r2SCAN meta-GGA gives an extra Ag atom in amorphous Mo2C (relaxed from the largest voids, mean over sites) (remark: a learned potential made the glass) a Bader charge of Ag at the transition state of the easiest hop of -0.43 e, a Bader atomic volume of Ag at the saddle point of the lowest-barrier jump of 17.4 Å3, a magnetic moment of Ag at the saddle point of the lowest-barrier hop of 0 μB and a nearest-neighbour distance of Ag at the saddle point of the lowest-barrier hop of 2.41 Å. r2SCAN meta-GGA predicts that Ag diffusion by exchange with a vacancy in Au in No. 225 (occupying the Au lattice site, associated with a missing Au atom) has a net Bader charge of the Ag atom in the transition state of 0.31 e, a magnetic moment of Ag at the transition state of 0 μB, a relaxation volume at the saddle point of -3.9 Å3 and a closest Ag-Au contact in the saddle-point configuration of 2.69 Å. r2SCAN meta-GGA gives an additional silver atom in the amorphous InGaZnO4 matrix (charge +1 e, most stable site in each amorphous cell, cell-averaged) (remark: a learned potential made the glass) a QB(Ag) of 0.60 e and a total spin magnetic moment of 0.0 μB. r2SCAN meta-GGA gives an extra Ag atom in amorphous La2O3 (charge +1, mean over cells) (remark: a learned potential made the glass) an Ag Bader charge, transition-state configuration of migration of 0.47 e, a M_tot (migration transition state) of 0.0 μB and a closest-atom distance from Ag in the transition-state configuration for migration of 2.17 Å. r2SCAN meta-GGA gives Ag diffusing interstitially in IrSi in No. 62 (short axis b, intermediate axis a, long axis c) a net Bader charge of the Ag atom in the transition state of -0.59 e, a magnetic moment of Ag at the transition state of 0 μB, a relaxation volume at the saddle point of 21.7 Å3, a closest Ag-Si contact in the saddle-point configuration of 2.28 Å and a closest Ag-Ir contact in the saddle-point configuration of 2.60 Å. r2SCAN on r2SCAN+rVV10 geometries predicts that a surface Ag atom (bonded to H and 9 Ag, and to N of the adsorbate; 0.1 Å above the adsorbate-free surface's top heavy atom) beside the adsorbed product of the step N2H4 → NHNH2* + H* (N2H4 dissociates at a bond to H) on adsorbate-free Ag (111) facet (adsorption density 0.87 nm⁻²) (remark: the product may have lower forms) has an atoms-in-molecules (AIM) charge on Ag in the ground state of 0.20 e and a net Bader charge of the core-ionized silver atom, core-hole charge included of 0.65 e. r2SCAN meta-GGA predicts that (100) cleavage through a layer of substitutional Ag on Cu sites in Cu in No. 225 (Γ_Ag = 3.92 nm⁻² (1 per 4 primitive 2D cells), cell charge q = 0, cleavage between atomic planes spaced by 1.79 Å, pre-cleavage state with Ag in the host) has a net Bader charge of silver of -0.17 e, a nearest Ag–Cu separation of 2.527 Å and an expansion perpendicular to the sheet of 0.19 Å.